Calculated properties

| crystal | system | theory | remark | average magnitude of the ⁷¹Ga quadrupole coupling constant C_Q over all Ga atoms [MHz] | mean absolute value of C_Q (eQV_zz/h) for ⁷¹Ga in the 19 GaO4 units [MHz] | mean absolute value of C_Q (eQV_zz/h) for ⁷¹Ga in the 5 GaO5 units [MHz] |
|---|---|---|---|---|---|---|
| amorphous InGaZnO4 of low density (5.53 g/cm³) | 24 Ga atoms, defect-free, quenched sample 3 | HSE06 on r2SCAN geometries | such values missed their lab check; a learned potential made the glass | 16.7 | 17.1 | 15.2 |